First-principles data

r2SCAN+rVV10 predicts that Ti2KCsO12I2 in C2 (remark: doubtful: it includes the strain energy of another functional's geometry) has an energy relative to the composition-weighted average of CsTiO6I and KTiO6I in their P312 forms of 11.89 meV per atom.